compound  system  functional  result
intermediate in the aqueous cleavage of the Si-Si bond of SiH(OSiH3)2-SiH3 (a cluster model of silicon's native oxide) by HF2⁻ with NH4⁺  3 further explicit waters, etchant at 1 mol/L, its parts already together, associative path; at this point: adduct  B3LYP-D4/C-PCM  internuclear distance of the scissile Si–Si bond to the leaving group 2.350 Å; Si–F bond distance (new bond) 1.782 Å; angle of the new bond relative to the bond to the leaving group 92 deg
TS3 of OH⁻ attack on the Si-Si bond of the silicon cluster model Si(OH)$_{3}$-SiF$_{3}$ in aqueous solution  3 further explicit waters, etchant at 1 mol/L, associative path; at this point: 2 H transfers  B3LYP-D4/C-PCM  internuclear distance of the scissile Si–Si bond to the leaving group 4.338 Å; imaginary frequency (absolute value) 372 cm^-1